Computed values

We ran r2SCAN+rVV10 on BaHSeI (P63mc) and found that its static dielectric constant ε0 is 7.

We ran DFT-r2SCAN on AgSnSeI (P3m1, trigonal) and found that its heat of formation is -0.3 eV atom⁻¹.

We ran DFT-HSE06 on BaSrTiSnO6 (F-43m, cubic) and found that its calculated Eg is 4.8 eV.

When PbFCl-type CaIF is calculated with DFT-HSE06, the calculated direct gap Eg^dir is 5.37 eV.